Computed values

formula & space group & case & functional & remark & result \\
\hline
tetragonal BaMn2Bi2 & I4/mmm & at a pressure of 0.5 GPa & r2SCAN & - & volume 29.6 Å³ per atom \\
orthorhombic BaPbHf2O6 & Imm2 & - & r²SCAN+rVV10 & - & formation energy -3.27 eV per atom \\
tetragonal ZrTi2CuO & I4/mcm & - & SevenNet-l3i5 (machine-learned potential) & - & bulk modulus 148 GPa \\
rhombohedral Au2Pd2SnSb & R3m & - & r2SCAN & - & volume 21.0 Å³ per atom \\
YRu2GeSi & I4mm & - & HSE06 & - & density of states within about 0.2 eV of the Fermi level 0.373 states/eV per atom \\
hexagonal Ba2AgAuP2 & P-6m2 & - & r2SCAN & doubtful: the average over energy may be far from the value at the Fermi level itself, and can even change the other way & density of states within about 0.2 eV of the Fermi level 0.032 states/eV per atom \\
trigonal NaRhS2 & P-3m1 & - & PBEsol & doubtful & static dielectric constant 13.9 \\
NbRh5 & Cmmm & - & r2SCAN & without LO-TO splitting & highest zone-center phonon 251 cm⁻¹ \\
tetragonal ordered InP0.2Sb0.8 & I-4 & - & SevenNet-0 (machine-learned potential) & - & elastic constant C44 14.57 GPa; Poisson's ratio (Hill average) 0.355; Vickers hardness (empirical estimate) 1.859 GPa; longitudinal speed of sound in a polycrystal 3.220 km/s; transverse speed of sound in a polycrystal 1.527 km/s; elastic Debye temperature 157.4 K \\
cubic Sr2AlNbO6 (strontium aluminum niobate) & Fm-3m & - & HSE06 & - & theoretical band gap 4.51 eV \\
L12 TiPd3 & - & +2% (001) biaxial strain, out-of-plane dimension fixed & r2SCAN & - & theoretical band gap 0.00 eV \\
K2BaO2 & P-3m1 & - & HSE06 & - & volume 21.8 Å³ per atom \\